Calculations on YNiIn (Pnma) with PET-OMat-S (machine-learned potential) yield a bulk modulus of 85 GPa.

With DFT-r2SCAN, we obtain for Rh2MnMg (Fm-3m, No. 225) (remark: not the ground state) a bulk modulus of 148 GPa.

Calculations on Cu4Cd3Rh (I4/mmm, No. 139) (on the lattice of RhAu3Cu4) with MACE-MPA-0 (machine-learned potential) yield a bulk modulus of 146 GPa.

With MACE-MPA-0 (machine-learned potential), we obtain for InScY2Na4S8 (C2/m, No. 12) a bulk modulus of 44 GPa.

With DFT-r2SCAN, we obtain for AuBa2LiAs2 (P-6m2, No. 187) a bulk modulus of 48 GPa.

Calculations on Te2SbAsCl2 (Cm, No. 8) with rVV10 yield a bulk modulus of 30 GPa.

With DFT-PBEsol, we obtain for HfCd (P4/nmm) a bulk modulus of 94 GPa.

With DFT (LDA), we obtain for ZrW3S8 (P-6m2, No. 187) a bulk modulus of 67 GPa.

With PET-OMat-S (machine-learned potential), we obtain for Ni3Au3Co (Imm2, No. 44) a bulk modulus of 158 GPa.

Calculations on Pd4Pt3 (R3, No. 146) with EAM (force field) yield a bulk modulus of 265 GPa.

Calculations on Rb4ZrTiBi4 (I222) with PET-OMat-S (machine-learned potential) yield a bulk modulus of 13 GPa.

With MACE-MPA-0 (machine-learned potential), we obtain for Al2SiO5 (Cmcm) a bulk modulus of 222 GPa. Experiment gives Al2SiO5 (sillimanite, Pnma) a bulk modulus of 164 GPa (298 K).

With DFT-r2SCAN, we obtain for Ta2Ru2C3 (C2/m, No. 12) (on the lattice of Cr2Ta2C3) a bulk modulus of 376 GPa.

Calculations on Zn2Ni4ZrGe (P4/mmm, No. 123) with DFT-r2SCAN yield a bulk modulus of 163 GPa.

Calculations on Ni2Cu2PtFe2 (C2/m, No. 12) with MACE-MPA-0 (machine-learned potential) yield a bulk modulus of 172 GPa.

Calculations on Au3Bi3Te5Se (Cm) with PET-OMAD-S (machine-learned potential) (remark: doubtful: the cells may differ in a second way, such as a distortion that only some of them made, so their differences needn't come from the stated change) yield a bulk modulus of 34 GPa.